Crystal & Space group & Case & Method & Remark & Result \\
\hline
rhombohedral Sb₂S₂Te & R3̄m & two-dimensional structure, 1 layer & HSE06+D3 & - & mean nearest-neighbor separation 2.756 angstrom; thickness t measured between outermost atomic centres 6.870 angstrom; cell parameter a 3.994 angstrom \\
triclinic Ti₅Nb₃N₈ & P1̄ & Mo at the Nb position (site 1 of 2), 1 in 6 & r2SCAN & - & cell parameter a 3.031 angstrom; lattice parameter b 5.272 angstrom; unit-cell parameter c 10.11 angstrom; doped-site bond distance d_avg, averaged over the 6 nearest neighbours 2.181 angstrom; relative variation of the volume per atom -0.378 % \\
tetragonal LaIr₂GaGe & P4/nmm & (100) surface plane, 6.3 Å film & PBEsol & - & E_vac − E_F 4.00 eV \\
TaNbO5 & P2/m & - & LDA & - & calculated largest energy gap near the Fermi level 1.708 eV; calculated energy separation between the highest filled and lowest empty states 1.708 eV \\
monoclinic ordered LiBa₀.₅Sr₀.₂₅Ca₀.₂₅Bi & C2/m & - & LDA & doubtful: it includes the strain energy of another functional's geometry & formation energy from the elements -0.90 eV atom⁻¹ \\
Ba2AuCu & Amm2 & (010) surface, 6.8 Å film & PET-OMAD-S (machine-learned potential) & - & surface energy σ 0.55 J/m^2 \\
tetragonal Ba₂MgAg₃Sn₄ & P4̄m2 & neutral N in an interstitial position, 30-atom cell & SG4 & - & D(E) averaged from about 0.4 eV below to about 0.4 eV above E_F 0.436 states/eV per atom \\
tetragonal SrZnAsF & P4/nmm & (100) surface plane, 4.1 Å film & PBEsol & - & surface energy σ 0.67 J/m^2 \\
orthorhombic LaAuGa₂ & Cmcm & - & PBEsol & - & D(E) averaged from about 0.4 eV below to about 0.4 eV above E_F 0.351 states/eV per atom; modulus of rigidity (Hill average) 46.33 GPa; E_Hill 118.8 GPa; isotropic Poisson ratio (VRH) 0.283; polycrystalline longitudinal elastic wave velocity v_l 3.967 km s⁻¹; shear sound speed (polycrystalline) 2.183 km s⁻¹ \\
TiMo₂ & - & thin film exposing the (110) face, about 11 Å thick & r2SCAN & - & E_vac − E_F 4.55 eV \\
double perovskite Ba₂LiOsO₆ & - & S at the O position, 16.7% S & r²SCAN-L & - & D(E) averaged from about 0.4 eV below to about 0.4 eV above E_F 0.585 states/eV per atom \\
tetragonal TiGeO₄ & I4₁md & neutral vacancy on the Ti sublattice, 48-atom cell & WC & doubtful: the moment doesn't fit the electron count, so bands are partly filled on this k-mesh & net spin magnetization integrated over the cell 2.265 Bohr magnetons; highest spin magnetic moment among all atomic sites 0.665 Bohr magnetons \\
6R-tantalum(IV) sulfide & R3m & - & HSE06+D3(BJ) & - & D(E) averaged from about 0.4 eV below to about 0.4 eV above E_F 0.407 states/eV per atom \\
trigonal Y₃PS₂ & P3̄m1 & - & PBEsol & - & atomic volume 20.9 Å³ per atom \\
orthorhombic ordered In₀.₂Al₀.₈As₀.₂Sb₀.₄P₀.₄ & Imm2 & - & r²SCAN+D3(BJ) & doubtful & electron effective mass m* 0.37 m0 \\
tetragonal AgCu₂Al₂ & P4/mbm & (100) surface plane, 7.1 Å film & LDA & - & E_vac − E_F 4.56 eV \\
ScSeS & P-1 & (110) surface, 11.5 Å film & HSE06 & - & ionization potential (IP) 6.49 eV \\
Mn3Ga & P63/mmc & (10-10) surface, 13.2 Å film & HSE06 & not the ground state; doubtful & E_vac − E_F 4.58 eV \\
HZn2BO4 & P21 & - & PBEsol & - & modulus of rigidity (Hill average) 23.28 GPa; E_Hill 55.34 GPa; isotropic Poisson ratio (VRH) 0.189 \\
BaSrCoWO6 & F-43m & - & N12 & not the ground state & D(E) averaged from about 0.4 eV below to about 0.4 eV above E_F 0.373 states/eV per atom; spin polarization around the Fermi energy -81.53 %; highest spin magnetic moment among all atomic sites 2.525 Bohr magnetons \\
InSiTe₃ & - & neutral vacancy on the Te sublattice in a sheet, 30-atom cell & vdW-DF3-opt2 & doubtful & ionization potential (IP) 5.47 eV \\
monoclinic Sr₂MoO₅ & C2/m & Y at the Sr position (6-fold site), 1 in 8 & r2SCAN & - & ΔE_sub -1.01 eV \\
Ca3Ga2Ge2 & Immm & - & LDA & doubtful: it includes the strain energy of another functional's geometry & formation energy from the elements -0.66 eV atom⁻¹ \\
monoclinic InSe₂ & C2/m & two-dimensional structure, 1 layer & HSE06+D3 & - & ionization potential (IP) 6.08 eV \\